Relaxed structures from a DFT study of these cases:
- Ti on Si's site with added H near the interface of Si4O5N2 on Si(001)
- Ti on Si's site near the interface of Si4O5N2 on Si(001)

They can include metastable forms and reference structures, such as a clean host or a free molecule. Learned potentials proposed many of the starting structures, and made any amorphous part.

A periodic cell (H6N22O54Si153Ti, charge -1, net moment 1 μB), relaxed in r2SCAN:
236
Lattice="11.5491 0 0 0 11.5491 0 -0.5436 -0.5228 28.8671" pbc="T T T"
O 10.919 7.313 0.17
O 3.301 11.341 0.31
O 0.395 11.368 0.294
Si 10.3 11.43 0.496
Si 2.2 3.565 0.628
Si 9.301 3.855 0.574
O 5.132 6.042 0.583
Si 4.564 7.556 0.649
Si 4.944 11.267 0.614
Si 5.203 3.296 0.817
Si 9.473 7.464 1.011
Si 2.266 7.616 1.011
Si 1.846 11.371 1.113
Si 9.557 1.804 1.809
O 5.55 8.092 1.831
Si 5.462 5.255 2.027
Si 1.789 5.543 1.998
Si 9.548 9.6 1.962
Si 5.482 1.472 2.127
Si 1.835 1.849 2.22
Si 9.37 5.532 2.231
Si 5.529 9.685 2.28
Si 1.815 9.449 2.379
Si 7.575 1.747 3.258
Si 11.352 1.887 3.403
Si 7.374 5.636 3.409
Si 11.404 5.585 3.415
Si 7.608 9.683 3.389
Si 3.64 5.584 3.494
Si 11.335 9.488 3.515
Si 3.693 1.752 3.622
Si 3.686 9.595 3.739
Si 7.479 3.682 4.724
Si 7.484 7.641 4.7
Si 11.357 -0.065 4.783
Si 7.573 -0.032 4.819
Si 11.377 3.734 4.848
Si 11.351 7.526 4.805
Si 3.691 3.715 4.908
Si 3.691 7.539 4.869
Si 3.635 -0.068 5.05
Si 9.403 3.75 6.134
Si 9.397 7.567 6.124
Si 5.649 -0.082 6.227
Si 9.469 -0.056 6.192
Si 1.741 3.718 6.232
Si 5.631 3.707 6.217
Si 1.728 7.568 6.184
Si 5.63 7.591 6.188
Si 1.661 -0.073 6.255
Si 9.406 5.665 7.526
Si 1.702 9.514 7.532
Si 9.435 9.519 7.492
Si 1.715 1.825 7.616
Si 5.61 1.808 7.606
Si 9.44 1.864 7.553
Si 1.737 5.663 7.576
Si 5.64 5.662 7.556
Si 5.604 9.524 7.555
Si 3.662 1.804 8.943
Si 7.533 1.837 8.941
Si 11.343 1.863 8.944
Si 3.688 5.684 8.919
Si 7.53 5.674 8.948
Si 11.337 5.675 8.912
Si 3.636 9.536 8.881
Si 7.537 9.525 8.899
Si 11.341 9.524 8.887
Si 3.644 -0.126 10.301
Si 7.572 -0.099 10.281
Si 11.327 -0.09 10.254
Si 3.672 3.736 10.272
Si 7.509 3.746 10.306
Si -0.182 3.762 10.313
Si -0.187 7.625 10.253
Si 3.65 7.642 10.264
Si 7.52 7.624 10.277
Si 5.632 -0.111 11.59
Si 9.433 3.682 11.646
Si 1.718 7.644 11.638
Si 9.457 7.642 11.615
Si 5.58 7.765 11.608
Si 1.66 -0.136 11.651
Si 9.462 -0.124 11.701
Si 1.772 3.74 11.663
Si 5.57 3.766 11.657
Si 9.477 5.664 12.856
Si 5.507 5.811 12.865
Si 5.542 1.808 13.005
Si 1.769 5.7 12.984
Si 1.741 1.817 13.051
Si 9.445 1.785 13.087
Si 1.839 9.513 13.072
Si 9.453 9.507 13.08
Si 5.548 9.596 13.139
Ti 3.699 11.254 13.459
Si 7.5 5.824 14.043
Si -0.209 5.496 14.261
Si 7.452 1.72 14.386
Si 3.688 5.993 14.372
Si -0.134 9.455 14.366
Si -0.162 1.712 14.466
Si 3.658 1.924 14.524
Si 7.539 9.635 14.469
Si 7.299 3.884 15.251
Si -0.115 7.415 15.556
Si 7.502 7.579 15.611
Si 3.581 3.999 15.69
Si -0.138 -0.245 15.836
Si -0.275 3.64 15.821
Si 3.752 10.348 15.852
Si 7.59 -0.06 16.046
Si 3.743 7.788 16.114
Si 9.037 3.862 16.718
Si 5.602 4.472 16.776
Si 9.474 7.094 16.783
H 2.329 1.249 16.921
Si 1.901 -0.196 16.991
Si 5.751 6.822 16.999
Si 1.696 6.922 16.987
Si 1.677 4.41 17.059
Si 5.534 -0.288 17.317
N 9.272 5.422 17.411
Si 9.665 -0.074 17.458
O 8.255 2.726 17.702
N 5.585 1.231 18.338
O 5.977 3.862 18.292
O 1.303 7.81 18.326
N 9.751 7.616 18.438
O 5.501 10.001 18.433
O 10.194 1.099 18.517
Si 6.843 2.501 18.506
O 1.967 3.653 18.501
O 6.315 6.898 18.546
O 9.448 10.212 18.472
Si 9.694 5.984 18.949
Si 1.834 -0.157 19.339
Si 9.36 8.918 19.441
O 11.127 5.417 19.464
N 3.551 -0.198 19.641
Si 4.519 1.24 19.736
O 3.412 8.587 19.656
Si 4.438 9.856 19.672
Si 1.796 8.319 19.768
N 1.036 1.422 19.888
Si 7.144 7.011 19.923
Si 10.858 1.288 19.998
O 7.379 2.218 20.007
Si 1.911 2.971 19.975
N 8.495 5.881 20.145
N 7.783 8.618 20.058
N 1.183 9.93 20.134
N 3.471 2.462 20.518
O 7.543 -0.365 20.81
Si 0.444 5.636 20.823
O 1.363 7.03 20.75
O 10.338 9.01 20.794
O 10.588 -0.026 20.894
O 10.153 2.478 20.867
O 1.315 4.22 20.942
H 6.157 6.771 20.977
O 5.382 9.629 20.976
Si 7.003 9.692 21.118
Si 7.036 1.135 21.179
Si -0.131 10.176 21.206
N 5.359 1.113 21.298
Si 9.022 5.601 21.743
Si 3.875 1.572 22.025
N 10.755 5.812 22.046
H 2.887 0.492 22.077
Si 9.255 2.63 22.231
O 8.626 4.114 22.238
O 7.987 1.625 22.394
O 8.119 6.648 22.594
O 7.371 9.244 22.65
O 0.474 10.397 22.71
Si 7.257 7.786 23.339
O 5.664 7.411 23.38
O 10.176 2.389 23.533
O 3.958 2.024 23.601
H 1.31 4.757 23.735
Si 10.968 6.14 23.724
O 10.803 7.731 24.064
Si 1 10.899 24.182
N 0.873 5.457 24.322
O 3.237 8.084 24.335
O 2.517 -0.072 24.364
H 7.092 4.367 24.35
O 9.669 5.517 24.494
O 0.077 0.569 24.701
Si 4.719 7.509 24.688
Si 3.592 1.041 24.884
Si 10.479 1.671 24.942
N 7.849 7.73 24.946
N 0.881 9.478 25.127
N 7.123 4.941 25.182
Si 8.4 6.071 25.339
Si 10.907 8.748 25.332
O 4.924 0.274 25.406
O 4.61 6.025 25.378
O 9.794 9.914 25.423
Si 2.204 8.504 25.539
O 9.197 0.921 25.593
N 5.385 8.619 25.821
O 10.948 2.819 25.969
Si 1.359 5.556 25.973
Si 7.066 8.826 26.04
N 7.276 10.548 26.021
O 3.046 1.964 26.099
Si 5.743 5.145 26.171
O 1.823 7.084 26.226
Si 8.903 11.013 26.235
O 2.49 4.478 26.395
Si 5.936 -0.077 26.642
O 2.967 9.394 26.641
O 10.877 7.915 26.714
N 5.108 3.672 26.788
Si 3.413 3.287 26.999
N 0.016 5.267 27.018
N 8.876 6.146 26.967
Si 4.458 9.111 27.166
O 6.495 1.3 27.293
Si -0.396 3.628 27.346
O 6.298 6.036 27.423
Si 10.465 6.517 27.435
O 7.456 8.384 27.562
O 9.229 11.015 27.827
Si 6.091 2.756 27.921
N 5.1 10.55 27.873
Si 7.629 6.798 27.96
O 0.74 2.828 28.162
O 4.372 7.899 28.213
O 9.92 3.617 28.359
O 7.453 3.447 28.453
H 1.208 7.353 28.523
N 3.2 2.985 28.713

A periodic cell (H6N22O54Si153Ti, charge -1, net moment 1 μB), relaxed in r2SCAN:
236
Lattice="11.5491 0 0 0 11.5491 0 -0.5436 -0.5228 28.8671" pbc="T T T"
O 10.913 7.303 0.159
O 3.301 11.326 0.302
O 0.394 11.354 0.281
Si 10.3 11.423 0.486
Si 2.197 3.565 0.646
Si 9.299 3.849 0.561
O 5.14 6.029 0.574
Si 4.566 7.541 0.637
Si 4.943 11.256 0.613
Si 5.2 3.289 0.82
Si 9.467 7.456 1
Si 2.268 7.598 1
Si 1.845 11.356 1.102
Si 9.558 1.792 1.795
O 5.552 8.078 1.819
Si 9.548 9.589 1.95
Si 5.468 5.246 2.022
Si 1.789 5.535 2.004
Si 5.481 1.458 2.12
Si 1.836 1.83 2.214
Si 9.373 5.522 2.217
Si 5.529 9.668 2.273
Si 1.814 9.432 2.365
Si 7.577 1.722 3.242
Si 11.352 1.861 3.391
Si 7.381 5.616 3.398
Si 11.401 5.567 3.408
Si 7.609 9.661 3.376
Si 3.644 5.566 3.489
Si 11.335 9.464 3.501
Si 3.692 1.726 3.616
Si 3.684 9.571 3.727
Si 7.481 3.654 4.701
Si 7.49 7.617 4.688
Si 7.575 -0.057 4.804
Si 11.377 3.708 4.83
Si 11.35 7.505 4.795
Si 11.358 11.456 4.77
Si 3.691 3.69 4.896
Si 3.692 7.517 4.86
Si 3.635 11.453 5.04
Si 9.403 3.706 6.108
Si 9.399 7.539 6.115
Si 1.66 -0.106 6.244
Si 9.469 -0.094 6.175
Si 1.738 3.687 6.215
Si 5.637 3.677 6.193
Si 1.728 7.538 6.172
Si 5.634 7.561 6.171
Si 5.651 11.435 6.211
Si 9.443 1.823 7.531
Si 5.642 5.627 7.533
Si 9.406 5.617 7.492
Si 1.7 9.479 7.522
Si 5.61 9.487 7.538
Si 9.435 9.487 7.486
Si 1.714 1.793 7.6
Si 5.619 1.78 7.58
Si 1.735 5.628 7.558
Si 3.672 1.767 8.909
Si 7.539 1.787 8.917
Si 11.339 1.806 8.927
Si 3.69 5.636 8.896
Si 7.539 5.625 8.915
Si 11.327 5.619 8.881
Si 3.642 9.502 8.857
Si 7.534 9.498 8.892
Si 11.342 9.491 8.882
Si 3.651 7.594 10.232
Si 7.534 7.571 10.239
Si 11.336 7.565 10.217
Si 3.652 -0.155 10.264
Si 7.529 -0.13 10.28
Si 11.345 -0.133 10.264
Si -0.182 3.709 10.285
Si 3.678 3.689 10.258
Si 7.512 3.699 10.272
Si 1.723 -0.144 11.624
Si 5.582 -0.13 11.615
Si 1.766 3.676 11.64
Si 5.586 3.715 11.64
Si 9.431 3.651 11.613
Si 1.696 7.545 11.578
Si 9.449 7.606 11.617
Si 5.598 7.666 11.562
Si 9.446 -0.162 11.668
Si 9.467 5.618 12.847
Si 5.516 5.737 12.861
Si 1.722 9.462 12.929
Si 1.744 1.755 13.046
Si 5.557 1.771 13.006
Si 9.441 1.753 13.04
Si 1.748 5.619 12.961
Si 5.659 9.542 13.008
Si 9.435 9.489 13.086
Si 7.501 5.775 14.056
Si -0.221 5.436 14.253
Si 3.671 5.788 14.345
Si -0.188 1.69 14.429
Si 7.48 1.718 14.368
Si 3.67 1.865 14.436
Si -0.14 9.402 14.371
Ti 3.67 9.442 14.545
Si 7.531 9.621 14.506
Si 7.333 3.841 15.291
Si -0.109 7.357 15.538
Si 7.505 7.548 15.606
Si 3.594 3.87 15.727
Si -0.161 -0.262 15.802
Si -0.269 3.589 15.831
Si 3.752 0.031 15.891
Si 7.612 -0.013 16.054
Si 3.722 7.459 16.086
Si 9.071 3.853 16.76
Si 5.634 4.413 16.806
Si 9.484 7.085 16.767
Si 1.736 0.25 17.046
Si 5.787 6.744 16.992
Si 1.657 6.822 16.999
H 1.519 1.732 17.097
Si 1.673 4.349 17.086
Si 5.577 0.011 17.339
N 9.299 5.426 17.417
Si 9.691 -0.044 17.462
O 8.322 2.773 17.826
O 5.373 10.145 18.23
O 1.313 7.812 18.284
O 6.042 3.945 18.369
N 9.765 7.635 18.415
O 10.26 1.11 18.53
N 5.696 1.347 18.511
O 6.308 6.934 18.543
O 9.471 10.241 18.466
O 1.991 3.685 18.569
Si 6.922 2.612 18.656
Si 9.712 6.01 18.948
Si 1.85 -0.042 19.373
Si 9.388 8.939 19.419
O 11.146 5.456 19.473
O 3.409 8.676 19.555
Si 4.429 9.948 19.555
N 3.565 -0.095 19.652
Si 1.802 8.377 19.707
Si 4.556 1.321 19.833
Si 7.156 7.055 19.909
Si 10.871 1.322 20.037
N 1.048 1.49 19.993
N 7.804 8.665 20.026
Si 1.929 3.035 20.053
N 8.505 5.92 20.138
N 1.19 9.997 20.072
O 7.418 2.352 20.172
N 3.491 2.53 20.604
O 1.371 7.109 20.727
O 7.553 -0.296 20.825
Si 0.458 5.709 20.83
O 10.374 9.026 20.766
O 5.409 9.695 20.823
O 10.594 -0.003 20.918
O 10.145 2.505 20.891
O 1.335 4.301 20.992
H 6.173 6.834 20.97
Si 7.013 9.745 21.073
Si -0.107 10.2 21.183
Si 7.053 1.19 21.268
N 5.374 1.163 21.397
Si 9.027 5.639 21.739
N 10.757 5.864 22.042
H 2.902 0.531 22.121
Si 3.879 1.623 22.102
O 8.633 4.154 22.246
Si 9.262 2.669 22.264
O 8.017 1.641 22.49
O 8.115 6.688 22.577
O 7.318 9.27 22.61
O 0.527 10.385 22.681
Si 7.236 7.815 23.317
O 5.648 7.422 23.368
O 10.205 2.451 23.552
O 3.934 2.071 23.673
H 1.284 4.757 23.728
Si 10.965 6.163 23.724
O 10.799 7.75 24.07
Si 1.008 10.898 24.166
H 7.081 4.387 24.332
N 0.868 5.469 24.314
O 3.229 8.092 24.332
O 2.517 -0.065 24.382
O 9.659 5.536 24.477
O 0.065 0.563 24.652
Si 4.71 7.515 24.683
Si 3.577 1.048 24.927
Si 10.493 1.681 24.937
N 7.838 7.753 24.923
N 0.879 9.488 25.125
N 7.113 4.957 25.167
Si 8.388 6.091 25.319
Si 10.906 8.762 25.338
O 4.917 0.281 25.42
O 4.601 6.031 25.371
O 9.791 9.926 25.42
Si 2.199 8.509 25.538
O 9.206 0.935 25.585
N 5.38 8.626 25.813
O 10.992 2.802 25.976
Si 1.355 5.558 25.967
Si 7.06 8.838 26.03
N 7.273 10.561 26.014
O 3.027 1.95 26.152
Si 5.735 5.149 26.163
O 1.817 7.086 26.22
Si 8.901 11.028 26.227
O 2.482 4.478 26.393
Si 5.935 -0.074 26.649
O 2.963 9.394 26.642
O 10.879 7.925 26.717
N 5.099 3.676 26.787
N 8.869 6.163 26.946
Si 3.404 3.294 27.016
N 0.008 5.269 27.008
Si 4.455 9.11 27.163
O 6.495 1.304 27.297
Si -0.392 3.629 27.346
O 6.293 6.041 27.412
Si 10.459 6.521 27.424
O 7.45 8.391 27.55
O 9.226 11.023 27.819
Si 6.082 2.759 27.922
Si 7.624 6.805 27.947
N 5.103 10.544 27.873
O 0.731 2.839 28.185
O 4.37 7.892 28.203
O 9.899 3.611 28.327
O 7.439 3.455 28.457
H 1.206 7.325 28.514
N 3.194 2.997 28.728

A periodic cell (H6N22O54Si153Ti), relaxed in r2SCAN:
236
Lattice="11.5491 0 0 0 11.5491 0 -0.5436 -0.5228 28.8671" pbc="T T T"
O 10.913 7.302 0.163
O 3.302 11.331 0.309
O 0.394 11.357 0.287
Si 10.3 11.425 0.487
Si 2.196 3.565 0.648
Si 9.297 3.85 0.561
O 5.143 6.03 0.579
Si 4.568 7.542 0.64
Si 4.944 11.257 0.614
Si 5.198 3.289 0.82
Si 9.466 7.456 0.999
Si 2.268 7.597 1
Si 1.845 11.358 1.106
Si 9.557 1.794 1.797
O 5.547 8.076 1.83
Si 9.547 9.589 1.949
Si 5.467 5.245 2.025
Si 1.788 5.535 2.006
Si 5.48 1.46 2.124
Si 1.834 1.832 2.219
Si 9.373 5.523 2.219
Si 5.527 9.669 2.275
Si 1.814 9.431 2.365
Si 7.577 1.724 3.245
Si 11.349 1.863 3.395
Si 7.382 5.614 3.401
Si 11.4 5.567 3.412
Si 7.609 9.66 3.375
Si 3.642 5.567 3.491
Si 11.334 9.464 3.5
Si 3.691 1.728 3.619
Si 3.682 9.573 3.728
Si 7.481 3.655 4.707
Si 7.489 7.618 4.688
Si 7.573 -0.058 4.804
Si 11.372 3.709 4.837
Si 11.348 7.506 4.796
Si 11.355 11.456 4.769
Si 3.688 3.692 4.898
Si 3.69 7.519 4.86
Si 3.632 11.454 5.041
Si 9.4 3.707 6.123
Si 9.397 7.54 6.116
Si 1.657 -0.107 6.242
Si 9.467 -0.096 6.176
Si 1.735 3.687 6.218
Si 5.634 3.678 6.195
Si 1.726 7.539 6.171
Si 5.632 7.562 6.169
Si 5.649 11.434 6.209
Si 9.439 1.815 7.539
Si 5.639 5.63 7.533
Si 9.402 5.625 7.502
Si 1.696 9.48 7.52
Si 5.608 9.488 7.537
Si 9.431 9.487 7.489
Si 1.71 1.791 7.599
Si 5.615 1.778 7.577
Si 1.732 5.631 7.559
Si 3.668 1.767 8.906
Si 7.53 1.782 8.921
Si 11.34 1.803 8.931
Si 3.687 5.636 8.896
Si 7.529 5.629 8.921
Si 11.329 5.623 8.888
Si 3.638 9.502 8.854
Si 7.529 9.498 8.894
Si 11.341 9.492 8.883
Si 3.646 7.598 10.23
Si 7.527 7.578 10.248
Si 11.334 7.573 10.225
Si 3.647 -0.157 10.261
Si 7.522 -0.137 10.288
Si 11.341 -0.137 10.27
Si -0.186 3.708 10.284
Si 3.676 3.688 10.253
Si 7.512 3.696 10.268
Si 1.727 -0.132 11.63
Si 5.566 -0.122 11.623
Si 1.763 3.675 11.632
Si 5.587 3.71 11.628
Si 9.428 3.651 11.611
Si 1.701 7.537 11.588
Si 9.445 7.605 11.619
Si 5.581 7.658 11.571
Si 9.441 -0.154 11.671
Si 9.467 5.616 12.844
Si 5.523 5.722 12.857
Si 1.689 9.466 12.936
Si 1.738 1.765 13.048
Si 5.561 1.778 13.007
Si 9.439 1.761 13.044
Si 1.741 5.608 12.961
Si 5.666 9.545 13.023
Si 9.424 9.493 13.074
Si 7.504 5.776 14.053
Si -0.225 5.434 14.252
Si 3.676 5.751 14.326
Si -0.191 1.699 14.432
Si 7.48 1.724 14.373
Si 3.67 1.868 14.425
Si -0.169 9.407 14.383
Ti 3.647 9.435 14.537
Si 7.54 9.626 14.523
Si 7.334 3.849 15.293
Si -0.122 7.357 15.532
Si 7.518 7.548 15.604
Si 3.597 3.859 15.741
Si -0.17 -0.252 15.802
Si -0.272 3.597 15.835
Si 3.773 0.022 15.875
Si 7.625 -0.006 16.059
Si 3.73 7.433 16.055
Si 9.069 3.858 16.763
Si 5.635 4.418 16.81
Si 9.486 7.086 16.779
Si 1.743 0.213 17.038
Si 1.645 6.836 16.983
Si 5.806 6.753 16.99
H 1.603 1.705 17.053
Si 1.677 4.351 17.084
Si 5.602 -0.006 17.347
N 9.296 5.429 17.42
Si 9.695 -0.041 17.474
O 8.318 2.769 17.813
O 5.375 10.132 18.222
O 1.331 7.828 18.264
O 6.042 3.945 18.366
N 9.771 7.636 18.418
O 10.262 1.115 18.529
N 5.688 1.346 18.49
O 6.306 6.947 18.54
O 9.473 10.238 18.464
Si 6.922 2.608 18.65
O 1.992 3.688 18.561
Si 9.712 6.01 18.955
Si 1.856 -0.048 19.377
Si 9.391 8.94 19.426
O 11.148 5.453 19.467
O 3.414 8.672 19.548
N 3.57 -0.099 19.637
Si 4.433 9.943 19.557
Si 1.807 8.376 19.704
Si 4.556 1.321 19.828
Si 7.156 7.057 19.915
Si 10.874 1.323 20.04
N 1.053 1.485 19.974
Si 1.932 3.034 20.049
N 7.806 8.666 20.026
N 8.502 5.92 20.138
N 1.193 9.995 20.067
O 7.419 2.342 20.158
N 3.494 2.527 20.595
O 1.371 7.105 20.708
O 7.557 -0.297 20.818
Si 0.456 5.705 20.83
O 10.38 9.026 20.766
O 5.414 9.696 20.82
O 10.6 -0.005 20.912
O 10.151 2.505 20.892
O 1.334 4.296 20.983
H 6.162 6.834 20.965
Si 7.018 9.746 21.078
Si -0.101 10.199 21.188
Si 7.057 1.188 21.267
N 5.377 1.162 21.385
Si 9.025 5.642 21.744
N 10.758 5.867 22.039
H 2.907 0.529 22.109
Si 3.884 1.621 22.101
O 8.631 4.154 22.238
Si 9.267 2.672 22.267
O 8.021 1.642 22.483
O 8.11 6.696 22.567
O 7.322 9.274 22.613
O 0.539 10.384 22.678
Si 7.235 7.818 23.323
O 5.647 7.429 23.367
O 10.207 2.456 23.554
O 3.941 2.067 23.668
H 1.249 4.719 23.748
Si 10.966 6.166 23.726
O 10.805 7.751 24.072
Si 1.012 10.899 24.169
H 7.08 4.384 24.337
N 0.868 5.467 24.313
O 3.23 8.097 24.333
O 2.521 -0.063 24.378
O 9.653 5.539 24.466
O 0.066 0.565 24.642
Si 4.71 7.518 24.685
Si 3.581 1.048 24.928
Si 10.495 1.682 24.939
N 7.84 7.754 24.925
N 0.881 9.491 25.128
N 7.112 4.958 25.168
Si 8.387 6.091 25.321
Si 10.907 8.764 25.342
O 4.92 0.283 25.421
O 4.601 6.034 25.371
O 9.792 9.927 25.422
Si 2.2 8.51 25.54
O 9.209 0.936 25.585
N 5.381 8.628 25.816
O 10.999 2.802 25.977
Si 1.353 5.558 25.968
Si 7.062 8.84 26.034
N 7.275 10.563 26.016
O 3.028 1.953 26.149
Si 5.734 5.151 26.164
O 1.814 7.087 26.216
Si 8.902 11.03 26.229
O 2.48 4.478 26.394
O 2.963 9.392 26.648
Si 5.938 -0.071 26.652
O 10.879 7.926 26.72
N 5.098 3.678 26.789
N 8.87 6.163 26.947
Si 3.404 3.295 27.016
N 0.008 5.268 27.011
Si 4.457 9.111 27.166
O 6.498 1.306 27.3
Si -0.393 3.629 27.348
O 6.293 6.043 27.413
Si 10.46 6.522 27.426
O 7.454 8.392 27.552
O 9.228 11.028 27.821
Si 6.082 2.761 27.922
Si 7.624 6.805 27.947
N 5.103 10.547 27.876
O 0.726 2.838 28.192
O 4.377 7.896 28.212
O 9.894 3.609 28.324
O 7.434 3.46 28.466
H 1.204 7.325 28.514
N 3.192 2.997 28.73

A periodic cell (H6N22O54Si153Ti), relaxed in r2SCAN:
236
Lattice="11.5491 0 0 0 11.5491 0 -0.5436 -0.5228 28.8671" pbc="T T T"
O 10.918 7.311 0.173
O 3.303 11.344 0.314
O 0.396 11.37 0.296
Si 10.301 11.431 0.493
Si 2.2 3.565 0.629
Si 9.3 3.856 0.571
O 5.137 6.041 0.587
Si 4.946 11.267 0.611
Si 4.567 7.555 0.651
Si 5.202 3.294 0.815
Si 9.471 7.463 1.009
Si 2.267 7.615 1.008
Si 1.847 11.372 1.113
Si 9.558 1.805 1.806
O 5.545 8.089 1.843
Si 5.465 5.252 2.027
Si 1.79 5.544 1.998
Si 9.551 9.6 1.958
Si 5.484 1.471 2.127
Si 1.836 1.85 2.221
Si 9.372 5.532 2.23
Si 5.53 9.685 2.279
Si 1.817 9.448 2.376
Si 7.578 1.749 3.254
Si 11.352 1.889 3.401
Si 7.379 5.635 3.408
Si 11.406 5.586 3.414
Si 7.612 9.684 3.383
Si 3.641 5.585 3.493
Si 11.336 9.489 3.511
Si 3.695 1.753 3.619
Si 3.686 9.598 3.736
Si 7.485 3.681 4.723
Si 7.489 7.643 4.695
Si 11.359 -0.063 4.778
Si 7.577 -0.03 4.812
Si 11.379 3.735 4.848
Si 11.352 7.529 4.801
Si 3.692 3.715 4.906
Si 3.692 7.541 4.864
Si 3.636 -0.066 5.046
Si 9.408 3.75 6.139
Si 9.4 7.57 6.121
Si 1.661 -0.071 6.249
Si 5.653 -0.079 6.217
Si 9.472 -0.055 6.186
Si 1.743 3.719 6.231
Si 5.635 3.711 6.21
Si 1.73 7.57 6.179
Si 5.633 7.593 6.178
Si 5.644 5.665 7.547
Si 9.408 5.67 7.525
Si 1.702 9.518 7.525
Si 5.61 9.526 7.542
Si 9.438 9.524 7.488
Si 1.718 1.822 7.615
Si 5.618 1.809 7.595
Si 9.447 1.858 7.555
Si 1.736 5.666 7.57
Si 3.672 1.812 8.931
Si 7.535 1.839 8.938
Si 3.69 5.688 8.905
Si 7.529 5.678 8.944
Si 11.339 5.676 8.91
Si 3.641 9.537 8.863
Si 7.537 9.527 8.893
Si 11.345 9.522 8.884
Si 11.351 1.858 8.951
Si 3.65 7.646 10.248
Si 3.651 -0.123 10.281
Si 7.573 -0.1 10.274
Si 11.308 -0.101 10.263
Si 3.677 3.745 10.261
Si 7.515 3.748 10.299
Si -0.183 3.764 10.311
Si -0.192 7.627 10.252
Si 7.522 7.63 10.273
Si 1.68 -0.105 11.625
Si 5.629 -0.091 11.601
Si 9.433 3.686 11.646
Si 1.777 3.763 11.647
Si 5.574 3.787 11.641
Si 1.723 7.644 11.623
Si 9.454 7.642 11.617
Si 5.574 7.759 11.594
Si 9.448 -0.122 11.713
Si 9.477 5.665 12.857
Si 5.508 5.816 12.874
Si 1.742 1.84 13.039
Si 5.55 1.839 12.996
Si 1.769 5.709 12.992
Si 9.441 1.791 13.088
Si 1.811 9.505 13.08
Si 9.438 9.505 13.082
Si 5.568 9.586 13.123
Ti 3.654 11.205 13.445
Si 7.502 5.829 14.046
Si -0.212 5.497 14.261
Si 7.451 1.73 14.399
Si 3.689 5.978 14.38
Si -0.157 9.455 14.389
Si -0.163 1.719 14.468
Si 3.661 1.912 14.497
Si 7.534 9.635 14.493
Si 7.297 3.893 15.258
Si -0.119 7.409 15.563
Si 7.497 7.572 15.623
Si 3.579 3.978 15.706
Si -0.142 -0.236 15.841
Si -0.278 3.645 15.824
Si 3.743 10.339 15.853
Si 7.591 -0.053 16.057
Si 3.744 7.779 16.125
Si 9.034 3.863 16.724
Si 5.6 4.467 16.785
Si 9.472 7.093 16.795
H 2.338 1.247 16.892
Si 1.897 -0.192 16.994
Si 5.749 6.817 17.013
Si 1.691 6.923 16.994
Si 1.674 4.403 17.068
Si 5.538 -0.284 17.322
N 9.274 5.421 17.415
Si 9.666 -0.072 17.471
O 8.252 2.72 17.695
N 5.582 1.229 18.335
O 5.978 3.858 18.296
O 1.3 7.813 18.325
N 9.752 7.614 18.442
O 5.488 9.994 18.416
O 10.194 1.102 18.521
Si 6.845 2.495 18.511
O 1.966 3.645 18.503
O 9.446 10.207 18.468
O 6.313 6.892 18.553
Si 9.696 5.982 18.959
Si 1.835 -0.156 19.35
Si 9.36 8.916 19.448
O 11.131 5.416 19.464
N 3.553 -0.199 19.633
O 3.409 8.586 19.647
Si 4.518 1.239 19.742
Si 4.436 9.852 19.67
Si 1.794 8.318 19.772
N 1.037 1.418 19.886
Si 7.144 7.008 19.933
Si 10.857 1.288 20.006
O 7.385 2.21 20.004
Si 1.912 2.969 19.982
N 8.495 5.879 20.148
N 7.781 8.616 20.056
N 1.181 9.931 20.13
N 3.472 2.459 20.519
O 1.362 7.029 20.748
O 7.544 -0.368 20.805
Si 0.443 5.634 20.83
O 10.34 9.009 20.794
O 10.585 -0.029 20.894
O 10.155 2.48 20.87
O 1.314 4.217 20.942
H 6.152 6.769 20.982
O 5.383 9.629 20.967
Si 7.004 9.69 21.121
Si 7.04 1.131 21.182
Si -0.131 10.175 21.212
N 5.362 1.112 21.297
Si 9.021 5.6 21.751
Si 3.879 1.571 22.032
N 10.754 5.81 22.048
H 2.895 0.486 22.075
Si 9.257 2.631 22.238
O 8.621 4.112 22.237
O 7.991 1.621 22.395
O 8.117 6.654 22.589
O 7.37 9.245 22.65
O 0.481 10.396 22.709
Si 7.255 7.787 23.343
O 5.662 7.413 23.38
O 10.179 2.393 23.536
O 3.961 2.023 23.604
Si 10.968 6.14 23.729
H 1.278 4.721 23.754
O 10.808 7.73 24.069
Si 1.002 10.899 24.186
N 0.874 5.454 24.321
O 3.236 8.087 24.337
O 2.519 -0.073 24.364
H 7.09 4.363 24.354
O 9.664 5.516 24.489
O 0.078 0.569 24.696
Si 4.717 7.509 24.689
Si 3.593 1.039 24.889
Si 10.482 1.671 24.945
N 7.85 7.729 24.948
N 0.882 9.479 25.131
N 7.121 4.941 25.183
Si 8.398 6.069 25.34
Si 10.908 8.748 25.336
O 4.926 0.274 25.407
O 4.608 6.026 25.378
O 9.795 9.914 25.423
Si 2.205 8.504 25.541
O 9.199 0.922 25.594
N 5.386 8.618 25.823
O 10.954 2.819 25.969
Si 1.359 5.555 25.974
Si 7.067 8.826 26.042
N 7.277 10.548 26.022
O 3.045 1.963 26.102
Si 5.741 5.145 26.171
O 1.819 7.083 26.224
Si 8.904 11.014 26.233
O 2.488 4.476 26.398
Si 5.939 -0.077 26.643
O 2.966 9.389 26.648
O 10.876 7.916 26.719
N 5.106 3.672 26.79
Si 3.413 3.286 27
N 0.016 5.266 27.021
N 8.876 6.144 26.968
Si 4.459 9.111 27.167
O 6.498 1.3 27.295
Si -0.396 3.627 27.346
O 6.296 6.035 27.424
Si 10.465 6.517 27.437
O 7.457 8.384 27.564
O 9.23 11.017 27.827
Si 6.091 2.756 27.92
N 5.102 10.551 27.874
Si 7.628 6.797 27.958
O 0.735 2.826 28.168
O 4.38 7.904 28.222
O 9.916 3.615 28.356
O 7.448 3.451 28.46
H 1.206 7.351 28.522
N 3.198 2.985 28.716
